Calculated properties

The etch step (*O)SiF3 + HCl(g) + H2O(g) → *OH + H2O(g) + SiClF3(g) (HCl breaking the last Si-O back bond, with H2O as the proton's relay; once the site has reacted with 1 HF) on low-quartz SiO2 (0001) surface covered with geminal silanols at 9.7 OH groups per nm² (1.44 nm² cell) was studied in transition-state theory on RPBE//r2SCAN+rVV10 (remark: r2SCAN+rVV10 missed its lab check on barriers; a proton is already shared or passed in the adsorbed state; the products lie above the transition state), where its log10 of the rate constant in s⁻¹ for reaction from the adsorbed state at 25 °C equals -22.2 and its log10 of the rate constant in s⁻¹ for reaction from the adsorbed state at 250 °C equals -7.9.

Within transition-state theory on r2SCAN+rVV10, the reaction H* + H* → H2(g) (recombinative desorption) at facing atoms of two dimer rows (Si-H and Si-H) on Si(001)-(2×1) with no spectator adsorbates around the reaction site (2.36 nm² cell) (remark: this method missed its lab check on barriers; a bare dimer is flat rather than buckled in some state; a spin crossing wasn't calculated; a state with two lone dangling bonds may have a lower, spin-polarized form; its electronic state is in doubt) is found to have a log10 of the rate coefficient for crossing the barrier, in s⁻¹, at 400 °C of -4.8, a log10 of the rate coefficient for crossing the barrier, in s⁻¹, at 600 °C of -0.6, a log10 of the rate coefficient for crossing the barrier, in s⁻¹, at 800 °C of 2.0 and a log10 of the rate coefficient for crossing the barrier, in s⁻¹, at 1000 °C of 3.8.